DFT results

Compound	Symmetry	Case	Functional	Remark	Result
Hf3IrSi4	Pm	on the lattice of Ti3IrSi4	r²SCAN+rVV10	-	density of states within about 0.2 eV of the Fermi level 0.330 states/eV per atom
tetragonal SrZr3O6	P4/mmm	-	PBEsol	-	density of states within about 0.2 eV of the Fermi level 0.539 states/eV per atom
tetragonal RuMoN	P4/nmm	-	PBEsol	-	density of states within about 0.2 eV of the Fermi level 0.849 states/eV per atom; Drude plasma energy (mean over directions) 4.586 eV; Drude plasma energy (in the basal plane) 5.313 eV; Drude plasma energy (along c) 2.575 eV; resistivity times mean free path, ρλ (mean over directions) 9.290 10⁻¹⁶ Ω m²; resistivity times mean free path, ρλ (in the basal plane) 7.018 10⁻¹⁶ Ω m²
orthorhombic FeNiB2	Amm2	+0.5% equibiaxial strain in (001)	LDA	-	density of states within about 0.2 eV of the Fermi level 0.443 states/eV per atom; mean Fermi velocity 3.121 10⁵ m/s; spin polarisation near the Fermi level 6.47 %; largest spin moment on one atom 1.086 μB
rhombohedral W4Mo	R-3m	(0001) biaxial strain, ε∥ = +2%, ε⊥ = 0	PBEsol	-	density of states within about 0.2 eV of the Fermi level 0.470 states/eV per atom; energy relative to the unstrained cell 26.76 meV/atom; mean in-plane stress, positive in tension 13.07 GPa
hexagonal CaGa2	P63/mmc	(0001) biaxial strain, ε∥ = +2%, ε⊥ = 0	PBEsol	-	density of states within about 0.2 eV of the Fermi level 0.142 states/eV per atom; energy relative to the unstrained cell 7.557 meV/atom; mean in-plane stress, positive in tension 2.818 GPa
orthorhombic CaCd2S3	Cmmm	at the lattice parameters of SrCd2S3	WC	-	density of states within about 0.2 eV of the Fermi level 0.175 states/eV per atom
trigonal RuCoNi	P3m1	(0001) biaxial strain, ε∥ = +3%, ε⊥ = 0	PBEsol	-	density of states within about 0.2 eV of the Fermi level 1.517 states/eV per atom; mean Fermi velocity 2.823 10⁵ m/s; spin polarisation near the Fermi level -18.92 %; largest spin moment on one atom 1.487 μB; energy relative to the unstrained cell 37.59 meV/atom; mean in-plane stress, positive in tension 16.23 GPa
monoclinic RuPd2NiSi4	Pm	+1.2% strain applied along the [100] axis	PBE	-	density of states within about 0.2 eV of the Fermi level 0.245 states/eV per atom; energy relative to the unstrained cell 0.940 meV/atom; uniaxial stress, positive in tension 1.936 GPa
rhombohedral Mg3Ag4In	R-3m	+1% equibiaxial strain in (0001)	r²SCAN	-	density of states within about 0.2 eV of the Fermi level 0.242 states/eV per atom; energy relative to the unstrained cell 1.954 meV/atom; mean in-plane stress, positive in tension 1.665 GPa
hcp palladium	P63/mmc	-	LDA	-	density of states within about 0.2 eV of the Fermi level 2.233 states/eV per atom
monoclinic Pt4GeSi3	Pm	-	WC	-	density of states within about 0.2 eV of the Fermi level 0.240 states/eV per atom
HfTe2	P63mc	-	LDA	-	density of states within about 0.2 eV of the Fermi level 0.319 states/eV per atom
B2 nickel monoaluminide	-	-1% strain applied along the [111] axis	LDA	-	density of states within about 0.2 eV of the Fermi level 0.393 states/eV per atom; mean Fermi velocity 7.270 10⁵ m/s; energy relative to the unstrained cell 1.298 meV/atom; uniaxial stress, positive in tension -3.719 GPa
orthorhombic NiGe	Pnma	-2% biaxial strain in the (010) plane	LDA	-	density of states within about 0.2 eV of the Fermi level 0.304 states/eV per atom
orthorhombic SrGa2In2	Imm2	-	PBE	-	density of states within about 0.2 eV of the Fermi level 0.308 states/eV per atom
trigonal HfAlN	P31m	-	LDA	-	density of states within about 0.2 eV of the Fermi level 0.361 states/eV per atom
Li4Au2GaPb	R3m	-3% biaxial strain in the (10-10) plane, other dimensions held	PBEsol	-	density of states within about 0.2 eV of the Fermi level 0.268 states/eV per atom
W2Re	Fmmm	+2% biaxial strain in the (001) plane	TPSS	-	density of states within about 0.2 eV of the Fermi level 0.771 states/eV per atom; mean Fermi velocity 6.540 10⁵ m/s
Ta2MoOs	Fm-3m	+1.5% biaxial strain in the (001) plane	PBE	-	density of states within about 0.2 eV of the Fermi level 0.273 states/eV per atom; mean Fermi velocity 5.023 10⁵ m/s; energy relative to the unstrained cell 12.21 meV/atom; mean in-plane stress, positive in tension 7.923 GPa
trigonal TiNbC	P3m1	-	PBE+SOC	-	density of states within about 0.2 eV of the Fermi level 1.017 states/eV per atom; mean Fermi velocity 2.498 10⁵ m/s
zinc-blende GaBi	F-43m	-	rSCAN	-	density of states within about 0.2 eV of the Fermi level 0.061 states/eV per atom
Fe7Ru	P-6m2	at 4 GPa	PBEsol	doubtful	density of states within about 0.2 eV of the Fermi level 1.090 states/eV per atom
monoclinic BiTaSe4	Cm	+2% equibiaxial strain in (100)	optB88-vdW	-	density of states within about 0.2 eV of the Fermi level 0.342 states/eV per atom; energy relative to the unstrained cell 6.611 meV/atom; mean in-plane stress, positive in tension 1.879 GPa
rhombohedral Ca2Zn3Si	R-3m	-	PBE	-	density of states within about 0.2 eV of the Fermi level 0.476 states/eV per atom
HfZrN2	P-6m2	+1% uniaxial strain along [1-100], other dimensions held	WC	-	density of states within about 0.2 eV of the Fermi level 0.261 states/eV per atom
cubic W3GaN	Pm-3m	-3.6% strain applied along the [001] axis	LDA (VWN)	-	density of states within about 0.2 eV of the Fermi level 0.447 states/eV per atom
rhombohedral IrCu	R-3m	input structure in space group C2/m	RPBE	doubtful	density of states within about 0.2 eV of the Fermi level 1.186 states/eV per atom; energy relative to the CuPt type structure -9.24 meV/atom
hexagonal CaAl2	P6/mmm	input structure in space group P-3m1	PBE	-	density of states within about 0.2 eV of the Fermi level 0.430 states/eV per atom; energy relative to the P6/mmm structure -2.03 meV/atom
hexagonal titanium(III) nitride	P63/mmc	-	r²SCAN	-	density of states within about 0.2 eV of the Fermi level 0.472 states/eV per atom; mean Fermi velocity 5.003 10⁵ m/s
monoclinic Sr2HfTaO6	C2/m	-	LDA	-	density of states within about 0.2 eV of the Fermi level 0.197 states/eV per atom
CoCu3Al5	P2/m	at 2 GPa	PBE	-	density of states within about 0.2 eV of the Fermi level 0.428 states/eV per atom; spin polarisation near the Fermi level -11.23 %